## Ca2AgAl (space group P4/mmm)
r2SCAN meta-GGA results
volume: 25.4 Å³ per atom

## Bi2Mg6Rh (space group Immm)
r2SCAN+rVV10 results
resistivity times mean free path along worst axis: 39.8 ×10⁻¹⁶ Ω m²

## Cs3Te6Th2Tl (space group C2/m)
r2SCAN+rVV10 results
energy of formation: -1.32 eV per atom

## BaF2INa (space group P4mm)
r2SCAN+SOC results
valence spin splitting: 0.00 meV
conduction spin splitting: 0.00 meV
conduction spin splitting coefficient α: 0.08 eV Å

## As3NaO12Sn2 (space group R-3c)
r2SCAN meta-GGA results
distance to the next valence band: 0.03 eV

## FeCo2Ni (space group I-4m2)
r2SCAN meta-GGA results
permittivity at 633 nm (ε1): -7.4
permittivity at 633 nm (ε2): 26

## Ag2AlAu2 (space group Cmc21)
r2SCAN meta-GGA results
states at the Fermi level per eV per atom of its element (Ag 4d): 0.050
states at the Fermi level per eV per atom of its element (Au 5d): 0.076
states at the Fermi level per eV per atom of its element (Al 3p): 0.45

## La4Ni2Zn3 (space group P2/m)
r2SCAN meta-GGA results
mean Bader charge (La): 1.15 e
mean Bader charge (Ni): -0.98 e
mean Bader charge (Zn): -0.88 e